Simulation summary

- Co₂PdNi₄ (R3m), (112̄0) surface plane, d_slab = 3.8 Å: DFT (PBEsol) total magnetic moment per atom 1.02 μB/atom
- Sr2SnSe4 (Ama2), Bi substituting for Se (4-fold site), 1 in 16: DFT (PBEsol) (remark: doubtful) theoretical largest energy gap near the Fermi level 0.423 eV
- Ti₂Pt₃Pd₃ (P6₃/mmc), neutral missing platinum atom, 48-atom host supercell, chemical potentials taken from the elemental phases: r2SCAN+SOC (remark: doubtful: it includes the strain energy of another functional's geometry) formation energy 2.54 eV
- ThP₂S₆ (P4₂/m), neutral missing sulfur atom (2-fold site), 36 atoms per supercell: PBEsol0 theoretical largest energy gap near the Fermi level 3.802 eV, theoretical E_LUMO − E_HOMO 3.802 eV
- BaGa3 (P63/mmc), (10-11) surface, 7.3 Å film: r2SCAN meta-GGA electron work function 3.36 eV
- Hf₆Al₂N (Fm3̄m), (111) surface plane, d_slab = 10.0 Å: HSE06 hybrid DFT (remark: doubtful: it includes the strain energy of another functional's geometry) surface formation energy 1.97 J/m^2
- WRu₃Ge₄ (R3): r2SCAN meta-GGA lattice constant a 6.924 Å, lattice parameter c 8.441 Å, theoretical density 11.05 g cm⁻³, mean NN distance 2.451 Å, average distance from W to its 13 nearest neighbors 2.796 Å
- Cr₂WMoN₄ (P6̄m2), (112̄0) surface plane, d_slab = 5.6 Å: DFT (PBEsol) (remark: doubtful) surface formation energy 2.60 J/m^2
- Sr₂Ag₃GaAl₄ (P4̄m2): r2SCAN meta-GGA density of states N(E) averaged over approximately E_F ± 0.4 eV 0.429 states/eV per atom
- SrAg₂SbAs (P4/nmm), (100) surface plane, d_slab = 9.2 Å: HSE06 hybrid DFT (remark: doubtful: it includes the strain energy of another functional's geometry) surface formation energy 0.61 J/m^2
- YPd2Si (P63/mmc), (11-20) surface, 10.6 Å film: HSE06 hybrid DFT theoretical VBM–CBM gap 0.00 eV
- Zr₆VGa₂, (10-10) film, thickness ≈ 13 Å, indices referred to the ordered cell, Sn substituted for the outermost Ga: DFT (PBEsol) mean NN distance 2.775 Å, vertical height h between the lowest and highest atoms 11.39 Å, separation between a replacement atom and the closest atom in the rest of the thin film 2.897 Å